Calculations on the point defect Ru_Al^{×} (site 1 of 6) in Al6Cu2RuW [Amm2] (30-atom simulation cell, with respect to the elemental phases) with PET-MAD-S 1.6 (machine-learned potential) yield a formation energy E_f of 1.05 eV.
Calculations on the point defect Ge_Bi in Bi2ZnO4 [C2/m] (substituted fraction x = 1/8) with r2SCAN yield a substitution energy E_sub of 0.40 eV.
With HSE06, we obtain for the (010) surface of Ba4PI5 [C2/m] (9.7 Å film) a conduction band minimum below the vacuum level of 1.93 eV.
Calculations on the point defect Zn_Cu in a sheet of CuC4N2H4Cl2 (substituted fraction x = 1/4) with LDA (remark: doubtful: the run may have ended in a false, metastable or unconverged electronic or spin state) yield a cell spin magnetic moment of 0.000 μ_B and a highest spin magnetic moment among all atomic sites of 0.000 μ_B.
Calculations on the (110) face of FeCrSi [F-43m] (thickness t = 5.6 Å) with LDA (remark: doubtful) yield a magnetic moment of 0.50 μ_B/atom.
With optB88-vdW, we obtain for a neutral S vacancy (3-fold site) in Ti4PdS8 [I-4m2] (26-atom cell, from the pure elements) (remark: doubtful: it includes the strain energy of another functional's geometry) a formation energy E_f of 2.64 eV.
Calculations on rock-salt InP [Fm-3m] with optB88-vdW yield an electronic DOS in a window of about ±0.4 eV centered on the Fermi energy of 0.506 states/eV per atom.
Calculations on Mo7W5 [P2/m] with r2SCAN yield an electronic DOS in a window of about ±0.4 eV centered on the Fermi energy of 0.528 states/eV per atom.
With BEEF-vdW, we obtain for the point defect v_Mg^{×} (site 2 of 3) in SnMg4Sr2Ge3 [P-4m2] (30-site supercell) an electronic DOS in a window of about ±0.4 eV centered on the Fermi energy of 0.358 states/eV per atom.
With r2SCAN, we obtain for the point defect v_S^{×} in InSc8S4 [I4/m] (26-atom simulation cell, with respect to the elemental phases) a formation energy E_f of 4.54 eV.
Calculations on the point defect v_Pt^{×} (next to 3 Co, 1 Ni and 8 Pt) in NiPt6Co2 [Fmmm] (27-site supercell) with r2SCAN yield an electronic DOS in a window of about ±0.4 eV centered on the Fermi energy of 0.801 states/eV per atom, a spin polarization near E_F of -43.36 %, a cell spin magnetic moment of 21.64 μ_B and a highest spin magnetic moment among all atomic sites of 2.347 μ_B.
With PBEsol, we obtain for the (100) face of GeSiC2 [Ama2] (thickness t = 10.6 Å) an electronic DOS in a window of about ±0.2 eV centered on the Fermi energy of 0.255 states/eV per atom.
Calculations on the (001) surface of CrRh2Te4 [C2/m] (17.8 Å film) with PBEsol yield an average distance from each atom to its closest neighbor of 2.609 Å, a distance between the top and bottom atomic planes of the slab of 16.88 Å and a minimum atomic pair distance r_min of 2.549 Å.
With PBEsol, we obtain for Zn4Au4Sr5BaAs8 [C2/m] an average nearest-neighbor distance around Ba (CN = 12) of 3.381 Å and an average nearest-neighbor distance around Sr (CN = 12) of 3.343 Å.
Calculations on a neutral Si vacancy (site 1 of 8) in SiGe [R3m] (48-atom cell, Si-rich) with PET-MAD-S 1.6 (machine-learned potential) yield a formation energy E_f of 2.72 eV.
Calculations on the (110) face of PdIrHfSc [F-43m] (thickness t = 6.9 Å) with PET-OMat-S (machine-learned potential) yield an E_surf of 1.34 J m⁻².
Calculations on a neutral Al vacancy (next to 10 Al) in LaPdAl11 [P-1] (26-atom cell, from the pure elements) with HSE06 (remark: doubtful: it includes the strain energy of another functional's geometry) yield a formation energy E_f of 0.18 eV.
Calculations on Fe2SrSe4 [I4/m] with PBEsol+DMFT yield a maximum PM-phase persistent d-shell moment of 2.378 μ_B and an instantaneous d-shell moment (maximum over sites) of 2.703 μ_B.
Calculations on In3Ga2AsSb4 [Cm] with r²SCAN+rVV10+SOC yield a calculated E_g of 0.00 eV.
With HSE12s, we obtain for rhombohedral barium bismuthate a calculated widest DOS gap near the Fermi level E_F of 1.154 eV and a calculated E_LUMO − E_HOMO of 1.154 eV.
With r2SCAN, we obtain for Ni3RuGeSi3 [R3] an electronic DOS in a window of about ±0.4 eV centered on the Fermi energy of 0.314 states/eV per atom.
Calculations on the point defect N_i^{×} in NiRh2Mg [I-4m2] (32-atom simulation cell, with respect to the elemental phases) with r²SCAN+rVV10 yield a formation energy E_f of 0.31 eV.
With LDA, we obtain for a sheet of nickel selenide [R-3m] (1-layer) a calculated E_g of 0.00 eV.
With Stillinger-Weber (force field), we obtain for Cd2Hg8Se3S5Te2 [C2] a compression modulus of 56 GPa.
Calculations on the point defect In_Mg in MgRb3H5 [I4/mcm] (substituted fraction x = 1/4) with r2SCAN yield a unit-cell parameter a of 7.951 Å, a cell parameter along the c axis of 12.33 Å, an average nearest-neighbor distance at the 4-coordinate dopant site of 1.789 Å and a ΔV_atom/V_atom of 1.969 %.
Calculations on silver tetracyanoborate [P-43m] with HISS yield a calculated widest DOS gap near the Fermi level E_F of 6.949 eV and a calculated E_LUMO − E_HOMO of 6.949 eV.
Calculations on a sheet of Hf2S3Te [C2/m] (2L) with HSE06+D3 yield a cleavage energy of 0.26 J m⁻².
Calculations on PtY2Te [R3m] with PET-OMAD-S (machine-learned potential) yield a lowest zone-center optical phonon frequency (negative if imaginary) of 89.38 1/cm.
With HSE06, we obtain for the (100) surface of Pd3Sn [I4/mmm] (6.1 Å film) (remark: doubtful) a work function of 4.63 eV.
With HSE06, we obtain for the (110) surface of ScHfCu [I4mm] (8.9 Å film) a work function of 3.27 eV.
With PBEsol, we obtain for the point defect Bi_Te (site 1 of 3) in Zn4HgTe5 [I-4m2] (substituted fraction x = 1/25) (remark: doubtful) a cell spin magnetic moment of 0.144 μ_B and a highest spin magnetic moment among all atomic sites of 0.019 μ_B.
Calculations on the point defect Si_Ga (site 4 of 9) in Ga9Ir2 [Pc] (substituted fraction x = 1/36) with PET-OMat-S (machine-learned potential) yield a substitution energy E_sub of 0.22 eV.